[r2SCAN meta-GGA] Li3Hf9Ni3Pd5PtAl3Sn6 (Cm): average volume per atom = 18 Å³/atom
[r2SCAN meta-GGA] monoclinic Pt6B(021) slab (C2/c): vacuum work function = 5.5 eV
[a learned potential (on structures that it relaxed and DFT didn't)] rhombohedral Sn6Fe6Zn11O32 (R32), ion: Li, by: interstitial, directions: 1: lowest barrier to long-range interstitial Li migration from a machine-learned interatomic potential = 2.38 eV
[r2SCAN meta-GGA] Hf2Ta4Os2Rh5Sb5Te2 (C2), (10-1) surface: surface formation energy = 1.6 J/m²
[r2SCAN meta-GGA] TlRhGeS4 (R-3): magnetization M = 0.0 μ_B/atom
[r2SCAN meta-GGA] ScZr3C2 (P-3m1): average volume per atom = 17 Å³/atom
[r2SCAN meta-GGA] tetragonal CuTaHfGe3Se (P4/nmm): density = 10.24 g/cm3, energy above the convex hull of competing phases = 19 meV per atom, atomization energy per atom = 5.16 eV/atom, N(E_F) = 0.12 per eV per atom
[r²SCAN+U] monoclinic TiCu2O3 (C2/m): bulk modulus = 96 GPa
[r2SCAN meta-GGA] trigonal NbPtYO6 (P-31c): heat of formation = -2.4 eV/atom
[r2SCAN meta-GGA] tetragonal ZnNi2Fe (I4/mmm): density = 8.66 g/cm3, energy above the convex hull of competing phases = 12 meV per atom, atomization energy per atom = 4.01 eV/atom, N(E_F) = 0.30 per eV per atom
[r2SCAN meta-GGA] rhombohedral Pd2Ba3 (R-3): heat of formation = -0.5 eV/atom
[the study of doping limits (r²SCAN, against HSE06's band edges)] Al2CO (Pna21): p-type Fermi level limit above E_v = 1.12 eV, n-type dopability limit below the conduction-band minimum (CBM) = 0.95 eV, doping limit (lesser of n-type and p-type) = 0.95 eV
[r2SCAN meta-GGA] Lu3Mg2GaGe2O12 (P1), (-112) surface: surface formation energy = 1.5 J/m²
[r2SCAN meta-GGA] hexagonal PdMgLa(21-30) slab (P-62m): surface formation energy = 1.0 J/m²
[DD-r²SCANH with spin-orbit coupling] monoclinic Ga2Cu2TeS3 (C2): lowest direct band-to-band transition energy minus band gap in DD-r2SCANH = 0.00 eV
[r²SCAN+rVV10] rhombohedral Zn3K14As6O (R-3): density = 2.46 g/cm3, energy above the convex hull of competing phases = 45 meV per atom, atomization energy per atom = 2.24 eV/atom